Simulation summary

Cd2ZnO3 (cadmium zinc oxide) (Imm2) by PBE => volume 15.2 Å3/atom
Pd-Co-Ni compound Pd5Co3Ni2 (Cmmm) by PBE => volume 13.3 Å3/atom
Ba2ZrTiO6 (barium zirconium titanium oxide) (Fm-3m) by PBE => volume 14.1 Å3/atom
Co-Pd-Ni compound CoPdNi2 (R3m) by LDA => volume 11.2 Å3/atom